AuCrS2 (gold chromium sulfide) [R3m]; r²SCAN; Au 5d electron count per atom (filled states): 9.7; mean energy of the filled gold 5d states measured from the valence band edge: -3.09 eV; Cr 3d electron count per atom (filled states): 4.7; mean energy of the filled chromium 3d states measured from the valence band edge: -2.30 eV; S 3p electron count per atom (filled states): 4.7; mean energy of the filled sulfur 3p states measured from the valence band edge: -3.57 eV
C30H30O4 [P-1]; r2SCAN+rVV10; C 2p electron count per atom (filled states): 2.8; mean energy of the filled carbon 2p states measured from the valence band edge: -4.80 eV; H 1s electron count per atom (filled states): 0.7; mean energy of the filled hydrogen 1s states measured from the valence band edge: -5.52 eV; O 2p electron count per atom (filled states): 4.6; mean energy of the filled oxygen 2p states measured from the valence band edge: -4.48 eV
FeAt2 [Ibam]; r2SCAN+rVV10; Neel temperature: 333 K; T_MF: 1260 K; Curie-Weiss temperature θ_CW: 1130 K
Ca2CeMoO6 (calcium cerium molybdenum oxide) [P21/c]; r2SCAN+U; electron effective mass at 6° from the normal to the ab plane: 8.2 m_0; m_e* at 6° from a: 18 m_0; conduction-band effective mass along b: 21 m_0
Cs2ZnSe2 [Ibam]; r2SCAN+rVV10; ΔE_hull: 0.0 meV atom⁻¹; energy of cohesion: 2.99 eV per atom; density: 4.65 g/cm^3
Y3HfRu4 intermetallic [R-3m]; r²SCAN; average atomic basin volume of yttrium from Bader analysis: 13.9 Å³; average atomic basin volume of hafnium from Bader analysis: 14.1 Å³; average atomic basin volume of ruthenium from Bader analysis: 23.5 Å³
Ni6GaAl3 intermetallic [P21/m]; r²SCAN; NN Ni–Ga separation: 2.38 Å; NN Ni–Al separation: 2.41 Å; nearest-neighbour Ni–Ni distance: 2.44 Å
MnGeTeO6 [P-31c]; r2SCAN+U; Curie-Weiss temperature θ_CW: -21 K
MgPd2In intermetallic [P4/mmm]; r²SCAN; Pd 4d projected DOS at the Fermi level (states/eV per Pd atom): 0.21; In 5s projected DOS at the Fermi level (states/eV per In atom): 0.089; In 5p projected DOS at the Fermi level (states/eV per In atom): 0.45
Mg3AuZn2 intermetallic [Cmmm]; r²SCAN; DOS at the Fermi level (SOC included): 0.29 per eV per atom
SrInP (strontium indium phosphide) [P3m1]; r2SCAN+rVV10; energy separation between the two highest valence bands: 1.48 eV
Sr2CaTi3O9 (strontium calcium titanium oxide) [Pm]; r²SCAN; Ti 3d electron count per atom (filled states): 2.0; mean energy of the filled titanium 3d states measured from the valence band edge: -3.19 eV; O 2p electron count per atom (filled states): 5.1; mean energy of the filled oxygen 2p states measured from the valence band edge: -2.14 eV
Ti6RhPd5 intermetallic [Immm]; r²SCAN; Drude plasma energy ħΩ_p: 4.19 eV; Fermi-surface rms average of v_F: 3.60 ×10⁵ m/s; figure of merit ρ_0λ: 10.9 ×10⁻¹⁶ Ω m²; smallest principal plasma frequency: 3.97 eV; ω_p,max: 4.34 eV; product of resistivity and electron mean free path along the most favourable axis: 10.1 ×10⁻¹⁶ Ω m²
K2CuTaS4 [Fddd]; r2SCAN+rVV10 shifted to the HSE06 gap; RI (long-wavelength limit): 2.15; optical dielectric constant: 4.63; index of refraction at 589 nm: 2.26; Δn (long-wavelength limit): 0.194; 589 nm birefringence: 0.235; Abbe value: 13
TiNiC (titanium nickel carbide) [P-62m]; r²SCAN; unscreened Drude plasma energy: 1.76 eV; lowest bare plasma energy over all polarisations: 1.48 eV; lowest plasmon energy: 16.03 eV; solar absorptance α_s (opaque): 48 %; luminous transmittance of a 10 nm thick film: 28 %; energy width ΔE of the hyperbolic window: 0.00 eV
Ti4SnTe8 [R-3m]; r2SCAN+rVV10; total magnetic moment per atom: 0.16 μB per atom